Computed values

| formula | system | theory | remark | result |
|---|---|---|---|---|
| GeS$_{2}$ glass | one HF molecule, in the limiting constriction of one cell, whose centre lies 3.3 Å from the nearest atom of the undistorted network, shortest contact 2.70 Å for H···S | r2SCAN+rVV10 | not checked against measurements; a learned potential made the glass | activation energy of permeability (peak of the lowest-barrier path across the glass, gas-phase reference) -0.28 eV; migration barrier from the lowest-energy site to the highest saddle point on the most favorable path through the glass 0.39 eV; ΔE$_{ZPE}$ for the barrier to permeation 0.02 eV |
| TiSi$_{2}$O$_{6}$ glass | one Ar atom | PBE0-D3(BJ) on r2SCAN+rVV10 geometries | not checked against measurements; a learned potential made the glass | activation energy for permeation, from the gas phase to the top of the easiest path through the glass (median of 5 cells) 1.43 eV |
| InGaZnO$_{4}$ glass | one N2 molecule, at one cell's bottleneck, in a ring of 4 In, 2 Zn and 6 O atoms, centred 1.84 Å from the nearest atom of the undisturbed glass, closest contact N to Zn 2.06 Å | r2SCAN+rVV10 | not checked against measurements; a learned potential made the glass; bonds of the glass change; a lower path may be missing | activation energy of permeability (peak of the lowest-barrier path across the glass, gas-phase reference) 3.77 eV; migration barrier from the lowest-energy site to the highest saddle point on the most favorable path through the glass 2.77 eV; ΔE$_{ZPE}$ for the barrier to permeation 0.07 eV |
| CaMgSi$_{2}$O$_{6}$ glass | one H2O molecule, at one cell's bottleneck, in a ring of 3 Mg, 2 Si and 5 O atoms, centred 1.52 Å from the nearest atom of the undisturbed glass, closest contact H to O 1.54 Å | PBE0-D3(BJ) on r2SCAN+rVV10 geometries | not checked against measurements; a learned potential made the glass; bonds of the glass change; for the intact gas, which may also react with the glass; one of the path's saddles is unconfirmed, so the barrier may be too low; a lower path may be missing | activation energy of permeability (peak of the lowest-barrier path across the glass, gas-phase reference) 0.38 eV; migration barrier from the lowest-energy site to the highest saddle point on the most favorable path through the glass 1.71 eV |
| ZrSiO$_{4}$ glass | one triplet O2 molecule, at one cell's bottleneck, in a ring of 5 Zr, 4 Si and 9 O atoms, centred 2.01 Å from the nearest atom of the undisturbed glass, closest contact O to O 2.44 Å | rev-vdW-DF2 on r2SCAN+rVV10 geometries | not checked against measurements; a learned potential made the glass; bonds of the glass change; the search can miss sites where the gas takes an electron or reacts | activation energy of permeability (peak of the lowest-barrier path across the glass, gas-phase reference) 1.19 eV; migration barrier from the lowest-energy site to the highest saddle point on the most favorable path through the glass 0.93 eV |
| As$_{2}$Se$_{3}$ glass | one NH3 molecule, in the limiting constriction of one cell, whose centre lies 1.48 Å from the nearest atom of the undistorted network, shortest contact 2.31 Å for H···Se | r2SCAN+rVV10 | not checked against measurements; a learned potential made the glass; one of the path's saddles is unconfirmed, so the barrier may be too low; a lower path may be missing | activation energy of permeability (peak of the lowest-barrier path across the glass, gas-phase reference) 0.57 eV; migration barrier from the lowest-energy site to the highest saddle point on the most favorable path through the glass 1.13 eV; ΔE$_{ZPE}$ for the barrier to permeation 0.06 eV |
| Si$_{22}$C$_{22}$O$_{33}$H$_{66}$ model of organosilicate glass (SiCOH) with a methyl-to-silicon ratio of 1 | one NO molecule | r2SCAN+rVV10 | not checked against measurements; the glass is a bond-switching model; the search can miss sites where the gas takes an electron or reacts; in some cells the gas only turns or shifts at the saddle, or the barrier is only a lower bound for its path, or a lower path may be missing, or what the saddle joins is unconfirmed, or the top is approximate, as no saddle converged, or one of the path's saddles is unconfirmed, so the barrier may be too low | activation energy for permeation, from the gas phase to the top of the easiest path through the glass (median of 5 cells) 0.08 eV; ZPE-corrected permeation barrier (highest point on the lowest-barrier path through the glass, relative to the free gas, median of 5 cells) 0.11 eV; diffusion energy barrier ΔE$_{diff}$ (top of the easiest pathway through the glass, with the lowest-energy site as zero), median value for 5 cells 0.36 eV; diffusion activation barrier E$_{D}$ with zero-point vibrational energy (deepest well to the highest point on the easiest path through the amorphous matrix, median for 5 cells) 0.37 eV |
| amorphous GeSe | one He atom, at one cell's bottleneck, in a ring of 11 Ge and 5 Se atoms, centred 2.15 Å from the nearest atom of the undisturbed glass, closest contact He to Se 2.54 Å | r2SCAN on r2SCAN+rVV10 geometries | not checked against measurements; a learned potential made the glass | activation energy of permeability (peak of the lowest-barrier path across the glass, gas-phase reference) 0.69 eV; migration barrier from the lowest-energy site to the highest saddle point on the most favorable path through the glass 0.58 eV |
| amorphous MgSiO3 | one Ar atom | r2SCAN on r2SCAN+rVV10 geometries | not checked against measurements; a learned potential made the glass; in some cells a lower path may be missing, or one of the path's saddles is unconfirmed, so the barrier may be too low | activation energy for permeation, from the gas phase to the top of the easiest path through the glass (median of 5 cells) 3.67 eV; diffusion energy barrier ΔE$_{diff}$ (top of the easiest pathway through the glass, with the lowest-energy site as zero), median value for 5 cells 2.80 eV |
| amorphous HfAl2O5 | one Kr atom, at one cell's bottleneck, in a ring of 4 Al, 1 Hf and 5 O atoms, centred 1 Å from the nearest atom of the undisturbed glass, closest contact Kr to O 2.55 Å | PBE0-D3(BJ) on r2SCAN+rVV10 geometries | not checked against measurements; a learned potential made the glass; bonds of the glass change; one of the path's saddles is unconfirmed, so the barrier may be too low; a lower path may be missing | activation energy of permeability (peak of the lowest-barrier path across the glass, gas-phase reference) 6.44 eV |
| In$_{2}$O$_{3}$ glass | one H2 molecule, at one cell's bottleneck, in a ring of 4 In and 4 O atoms, centred 1.81 Å from the nearest atom of the undisturbed glass, closest contact H to O 1.89 Å | PBE0-D3(BJ) on r2SCAN+rVV10 geometries | not checked against measurements; a learned potential made the glass; bonds of the glass change; for the intact gas, which may also react with the glass | activation energy of permeability (peak of the lowest-barrier path across the glass, gas-phase reference) 1.50 eV; migration barrier from the lowest-energy site to the highest saddle point on the most favorable path through the glass 0.96 eV |